DFT results

Formula; Case; Theory; Remark; C_Q (e²qQ/h) of ¹⁷O [MHz]
InGaZnO4 in a low-density amorphous state at 5.24 g/cm³; "O atom (bonded to 3 In; 3.31 Å from the defect) at interstitial H (charge -1; as a hydroxyl; nearest metals Ga at 2.5 Å, In at 2.6 Å, In at 2.9 Å, Ga at 2.9 Å and In at 3.0 Å)"; LAK on r²SCAN geometries; "such values missed their lab check; a learned potential made the glass; metals trap two of the electrons, and in HSE06 such forms are almost never as stable as charge +1; includes a lasting rearrangement of the glass"; 5.43